Within HSE06 on r2SCAN geometries, an O atom (bonded to 2 Ga and 1 Zn; 3.42 Å from the defect) at an O vacancy (charge +2; the missing O was bonded to 3 Zn; nearest metals Zn at 1.8 Å, Zn at 1.9 Å, Ga at 3.0 Å, Ga at 3.1 Å and Ga at 3.2 Å) in amorphous Ga-Zn oxide (Ga:Zn = 1:2) (remark: such values missed their lab check; a learned potential made the glass; includes a lasting rearrangement of the glass) is found to have a quadrupole coupling C_Q of ¹⁷O of 5.51 MHz.
An O atom (bonded to 2 In and 1 Ga; 3.30 Å from the defect) at an O vacancy holding two H (charge 0; as two H on metals; the missing O was bonded to 1 In, 1 Ga and 1 Zn; nearest metals Ga at 1.8 Å, Zn at 1.9 Å, In at 2.2 Å, Ga at 3.2 Å and Ga at 3.5 Å) in amorphous In-Ga-Zn oxide (In:Ga:Zn = 3:2:1) was studied in HSE06 on r2SCAN geometries (remark: such values missed their lab check; a learned potential made the glass; the sign means little, as η is near 1), where its quadrupole coupling C_Q of ¹⁷O equals -4.33 MHz.
Within HSE06 on r2SCAN geometries, an O atom (bonded to 3 In and 1 Ga at 1.90 to 2.26 Å) in amorphous In-Ga-Zn-O (In:Ga:Zn = 3:1:1) (defect-free, melt-quenched sample 6) (remark: such values missed their lab check; a learned potential made the glass) is found to have a quadrupole coupling C_Q of ¹⁷O of -1.62 MHz.
An O atom (bonded to 3 Ga; 3.32 Å from the defect) at an O vacancy (charge +2; the missing O was bonded to 2 Ga and 2 Zn; nearest metals Ga at 2.2 Å, Zn at 2.4 Å, Ga at 2.4 Å, Zn at 2.7 Å and Zn at 2.8 Å) in amorphous Ga-Zn oxide (Ga:Zn = 2:1) was studied in r2SCAN (remark: such values missed their lab check; a learned potential made the glass), where its quadrupole coupling C_Q of ¹⁷O equals 5.36 MHz and its field-gradient asymmetry η equals 0.42.
An O atom (bonded to 1 In and 2 Zn; 1.79 Å from the defect) at interstitial H (charge -1; as a hydroxyl; nearest metals Zn at 2.5 Å, In at 2.6 Å, In at 2.6 Å, Zn at 2.7 Å and In at 2.9 Å) in amorphous indium-zinc oxide (2:1 In:Zn) was studied in LAK on r2SCAN geometries (remark: such values missed their lab check; a learned potential made the glass; it may ionize in a larger cell; metals trap two of the electrons, and in HSE06 such forms are almost never as stable as charge +1; includes a lasting rearrangement of the glass), where its quadrupole coupling C_Q of ¹⁷O equals 4.52 MHz.
Within r2SCAN, an O atom (bonded to 2 In and 1 Ga; 3.14 Å from the defect) at interstitial H (charge +1; as a hydroxyl; nearest metals In at 2.6 Å, Ga at 2.6 Å, Ga at 2.7 Å, In at 2.9 Å and In at 2.9 Å) in amorphous In-Ga oxide (In:Ga = 3:1) (remark: such values missed their lab check; a learned potential made the glass) is found to have a quadrupole coupling C_Q of ¹⁷O of 5.65 MHz and a field-gradient asymmetry η of 0.54.
An O atom (of a hydroxyl; neighbours Ga at 2.00 Å (which has 5 O), In at 2.23 Å (6 O), Ga at 2.26 Å (6 O); H at 0.981 Å; 0.98 Å from the defect) at interstitial H (charge +1; as a hydroxyl; nearest metals Ga at 2.4 Å, Ga at 2.6 Å, Ga at 2.7 Å, In at 2.8 Å and In at 2.9 Å) in amorphous In-Ga oxide (In:Ga = 1:5) was studied in r2SCAN (remark: such values missed their lab check; a learned potential made the glass), where its quadrupole coupling C_Q of ¹⁷O equals -5.12 MHz and its field-gradient asymmetry η equals 0.61.
An O atom (bonded to 1 In, 2 Ga and 1 Zn; 3.91 Å from the defect) at an O vacancy with one H 3.2 Å away (charge -1; as H on metal; the missing O was bonded to 2 In, 1 Ga and 1 Zn; the metals nearest to the vacant site are Ga at 1.5 Å, In at 1.9 Å, In at 2.1 Å, Ga at 3.7 Å and In at 3.8 Å) in amorphous In-Ga-Zn-O (In:Ga:Zn = 4:1:1) was studied in r2SCAN (remark: such values missed their lab check; a learned potential made the glass; it may ionize in a larger cell; metals trap two of the electrons, and in HSE06 such forms are almost never as stable as charge +1; includes a lasting rearrangement of the glass), where its quadrupole coupling C_Q of ¹⁷O equals 2.51 MHz and its field-gradient asymmetry η equals 0.45.
Within r2SCAN, an O atom (bonded to 4 Zn; 3.66 Å from the defect) at an O vacancy (charge 0; the missing O was bonded to 1 In and 3 Zn; nearest metals Zn at 1.7 Å, Zn at 1.9 Å, Zn at 2.0 Å, In at 2.6 Å and Zn at 3.1 Å) in amorphous indium-zinc oxide (1:5 In:Zn) (remark: such values missed their lab check; a learned potential made the glass; it may ionize in a larger cell; the sign means little, as η is near 1) is found to have a quadrupole coupling C_Q of ¹⁷O of 2.75 MHz and a field-gradient asymmetry η of 0.95.
Within r2SCAN, an O atom (bonded to 2 Ga and 2 Zn at 1.92 to 2.08 Å) in amorphous Ga-Zn oxide (Ga:Zn = 1:1) (defect-free, quenched sample 3) (remark: such values missed their lab check; a learned potential made the glass) is found to have a quadrupole coupling C_Q of ¹⁷O of 3.00 MHz and a field-gradient asymmetry η of 0.33.
Within r2SCAN, an O atom (bonded to 3 Ga at 1.83 to 1.89 Å) in glassy Ga2O3 (defect-free, melt-quenched sample 8) (remark: such values missed their lab check; a learned potential made the glass) is found to have a quadrupole coupling C_Q of ¹⁷O of 4.58 MHz and a field-gradient asymmetry η of 0.56.
Within HSE06 on r2SCAN geometries, an O atom (bonded to 1 In and 2 Ga at 1.84 to 2.11 Å) (the lower in coupling of 2 such) in amorphous In-Ga-Zn-O (In:Ga:Zn = 2:3:1) (defect-free, melt-quenched sample 6) (remark: such values missed their lab check; a learned potential made the glass) is found to have a quadrupole coupling C_Q of ¹⁷O of 4.44 MHz.